According to PET-OMAD-S (machine-learned potential), the (001) surface plane of Y5AuTe4 (I4/m) (9.1 Å thick film) has a surface energy of 0.51 J/m². According to PET-OMat-S (machine-learned potential), the (10-10) surface plane of LaIrAl (P-62m) (12.2 Å thick film) has a surface energy of 0.98 J/m². At the r2SCAN level, ordered Ga1.5Al0.5NP (Cm) shows a lattice constant a of 6.100 Å, a lattice constant b of 3.520 Å, a lattice constant c of 11.79 Å, a density of 4.344 g/cm³, a mean distance to the nearest neighbour of 2.050 Å and a mean distance from Ga to its nearest neighbour of 2.059 Å. According to r²SCAN+SOC, the (11-20) surface of BaMg2Ag4Zn (R-3m) (11.5 Å film) has a work function of 3.39 eV. At the r2SCAN level, a Nb-on-Ti substitution in a sheet of TiPtSe4 (substitution level 1/6) shows a substitution energy of 1.41 eV. According to r²SCAN+SOC, the (001) surface plane of RhAl8 (I4/mmm) (7.9 Å thick film) (remark: doubtful) has a density of states within about 0.2 eV of the Fermi level of 0.349 states/eV per atom. At the PBEsol level, K2YO6I (Fm-3m) (remark: without LO-TO splitting) shows a highest zone-center phonon of 778 cm⁻¹. According to r²SCAN+D3(BJ), γ′-gallium(II) selenide has a lattice constant a of 3.764 Å, a lattice constant c of 24.03 Å, a density of 5.024 g/cm³, a mean distance to the nearest neighbour of 2.441 Å and a mean spacing of the layers of 8.011 Å. As measured, GaSe (phase not stated) has a density of 5.03 g/cm³ (298 K).